[DFT (r2SCAN)] AuSc (Pm3̄m, No. 221), neutral scandium-site vacancy, Sc-rich: unrelaxed defect formation energy = 2.38 eV, change in total magnetization = 0.0 μ_B
[DFT (r2SCAN)] diamond cubic Si (Fd-3m), As on Si's site next to interstitial Ni (remark: As_Si–Ni_i(0) is lower with its parts further apart): (+/0) thermodynamic transition level above the valence band edge = 0.74 eV
[r²SCAN+rVV10] Cl₈LiSc₃ (R3̄m, No. 166): exfoliation energy per unit area = 12.4 meV/Å^2, per-atom exfoliation energy = 47 meV per atom, monolayer DOS at E_F = 0.23 per eV per atom, monolayer work function = 3.90 eV
[hybrid DFT (HSE06)] cebaite Ba₃C₅Ce₂F₂O₁₅, (001) face, top layer 2 O, then BaC, from the bulk band edges: valence band maximum below the vacuum level = 4.9 eV
[DFT (r2SCAN)] LaY7O12 (C2/c), neutral O vacancy, site 8f at 0.13 0.36 0.03, O-rich: unrelaxed defect formation energy = 7.07 eV, change in total magnetization = 0.0 μ_B
[r²SCAN with HSE06 band edges] BaF₄Zn (Cmc2₁, No. 36), zinc-site vacancy (remark: further charges may be stable): zero-phonon line energy E_ZPL for capture of an electron by the defect with charge -1 = 4.85 eV, lattice reorganization energy λ (e⁻ capture, initial q = -1) = 1.68 eV, mean phonon energy E_ph for capture of an electron by the -1 charge state = 60 meV, HR factor S, lower limit (e⁻ capture, charge state -1) = 28.1, classical ΔE_b for nonradiative electron capture at charge -1 = 1.50 eV, PL peak position for radiative electron capture by the -1 charge state = 3.17 eV
[DFT (r2SCAN)] Na2Ba2UO2S4 (P-1), Ba and Na on each other's sites, charge: 0: swap energy ΔE_swap for two nearby atoms = 0.88 eV
[r²SCAN with HSE06 band edges] CsH₃Mg (R3̄m, No. 166), scandium atom occupying a magnesium lattice site, site 6c at 0 0 0.38: (+/0) thermodynamic transition level above the valence band edge = 2.80 eV, (+/0) thermodynamic transition level below the conduction band edge = 0.88 eV
[DFT (r2SCAN)] tetragonal SiS2 (I-42d), (110) surface, ending in S over Si, from the bulk band edges: valence band maximum below the vacuum level = 7.6 eV
[hybrid DFT (HSE06)] polar orthorhombic HfO₂ (Pca2₁, No. 29), migration of the carbon interstitial, net charge +4: migration energy (E_m) parallel to [0 0 1] = 0.88 eV
[hybrid DFT (HSE06)] Cd2ZnO3 (Imm2), Dy on Cd's site (remark: further charges may be stable; 4f levels left out): (+/0) thermodynamic transition level above the valence band edge = 1.25 eV, (+/0) thermodynamic transition level below the conduction band edge = 0.01 eV
[DFT (r2SCAN)] LaO₁₁Sr₂Ta₃ (Immm, No. 71), (010) face, top layer a half layer of O, then a half layer of O and Sr₂LaTa₃O₃: occupied surface-state energy relative to the VBM = 0.66 eV, bulk CBM minus lowest unoccupied surface-state energy = 0.68 eV, mean of the two principal surface stresses (tension positive) = 0.6 N/m
[DFT (r2SCAN)] BiCaO₅P (P1̄, No. 2), (100) face, top layer BiO₂, then O: change in distance of the outermost O atoms from the slab midplane on relaxation = -0.06 Å, change in distance of the outermost Bi atoms from the slab midplane on relaxation = -0.14 Å
[DFT (r2SCAN)] RhAl0.233Zn0.767 (Pm-3m), random alloy: heat of mixing = -33.8 meV per atom, regular-solution interaction parameter = -0.378 eV per shared site, density = 9.99 g/cm³, relative volume deviation from Vegard's law = -0.2 %
[hybrid DFT (HSE06)] Cu₃PSe₄ (Pmn2₁, No. 31), (100) face, top layer Cu₂Se₂, then CuPSe₂, from the bulk band edges: valence band maximum below the vacuum level = 6.0 eV
[DD-RSH-CAM] As₂CuGa₃Se₂ (P4̄m2, No. 115), carbon atom occupying an arsenic lattice site: (0/−) thermodynamic transition level above the valence band edge = 0.05 eV, (0/−) thermodynamic transition level below the conduction band edge = 1.24 eV
[DFT (r2SCAN)] CaGd₄O₇ (P1̄, No. 2), neutral calcium-site vacancy, site 2i at 0.11 0.33 0.06, Ca-rich: defect formation energy = 9.2 eV
[DFT (r2SCAN)] Sr2VN3 (C2/c), (001) surface, ending in N over Sr, from the bulk band edges: valence band maximum below the vacuum level = 4.1 eV
[r²SCAN with HSE06 band edges] Cu₂Se₃Ti (C2/m, No. 12), selenium-site vacancy, site 4i at 0.42 0 0.64, in the growth that favours it most: defect formation energy at mid-gap = 2.17 eV
[r²SCAN+rVV10 with HSE06 band edges] In₂Se₃ (Cc, No. 9), arsenic atom occupying a selenium lattice site, site 4a at 0.18 0.08 0.39: number of singly occupied orbitals in the 0 charge state = 1, number of singly occupied orbitals in the -1 charge state = 0.00
[hybrid DFT (HSE06)] O₄SiZr (I4₁/amd, No. 141), fluorine atom occupying an oxygen lattice site paired with an yttrium atom occupying a zirconium lattice site: pair binding energy ((F_O-Y_Zr)⁺ formed from F_O⁺ + Y_Zr⁰, > 0 is attractive) = 0.30 eV, pair binding energy ((F_O-Y_Zr)⁰ formed from F_O⁺ + Y_Zr⁻, > 0 is attractive) = 0.56 eV
[DFT (r2SCAN)] Hf (P6₃/mmc, No. 194), (101̄2) face, top layer Hf, then 2 Hf: mean of the two principal surface stresses (tension positive) = 1.4 N/m
[r²SCAN with HSE06 band edges] cubic In₂S₄Zn (Fd3̄m, No. 227), samarium atom occupying an indium lattice site, in the growth that favours it most: defect formation energy at mid-gap = 0.86 eV
[DFT (r2SCAN)] L12 NbZn₃, (111) face, top layer NbZn₃, then NbZn₃: specific surface energy = 2.1 J/m2
[DFT (r2SCAN)] AsDyTe (Pnma, No. 62), (102) face, top layer As, then Te: change in distance of the outermost As atoms from the slab midplane on relaxation = 0.08 Å
[hybrid DFT (HSE06)] cubic HfO₈W₂, (100) face, top layer 2 O, then O and W, from the bulk band edges: CBM depth below vacuum = 4.7 eV
[r²SCAN with HSE06 band edges] ZnTa2O6 (Pbcn), Mn on Zn's site: number of singly occupied orbitals in the +3 charge state = 2, number of singly occupied orbitals in the +2 charge state = 3, number of singly occupied orbitals in the +1 charge state = 4, number of singly occupied orbitals in the 0 charge state = 5
[DFT (r2SCAN)] Fe₃Se₄ (C2/m, No. 12), (201̄) face, top layer Se, then Se and Fe: change in distance of the outermost Se atoms from the slab midplane on relaxation = 0.00 Å
[r²SCAN+rVV10 with HSE06 band edges] BiCuO2 (P21/m), Cl on O's site, site 2e at 0.8 0.25 0.92, in the growth that favours it most: formation energy in the +1 charge state with the Fermi level at the valence band maximum = 0.84 eV, formation energy in the 0 charge state with the Fermi level at the valence band maximum = 2.66 eV, formation energy in the -1 charge state with the Fermi level at the valence band maximum = 3.84 eV
[r²SCAN with HSE06 band edges] Hf₂MgO₅ (Cmcm, No. 63), aluminum atom occupying a magnesium lattice site, in the growth that favours it most (remark: further charges may be stable): defect formation energy at mid-gap = -0.47 eV
[r²SCAN+rVV10 with HSE06 band edges] Al₂Ba₂CaP₄ (C2/m, No. 12), oxygen atom occupying a phosphorus lattice site, site 4i at 0.47 0 0.25, in the growth that favours it most: formation energy in the +1 charge state with the Fermi level at the valence band maximum = 0.11 eV, formation energy in the 0 charge state with the Fermi level at the valence band maximum = 1.10 eV
[DFT (r2SCAN)] Li7NbO6 (R3), (11-23) surface, ending in Li over 2 Li and, on the other side, ending in Li over Li and Li: γ_avg = 0.85 J/m2, occupied surface-state energy relative to the VBM = 0.33 eV, mean direction-averaged surface stress (tensile positive) = 0.5 N/m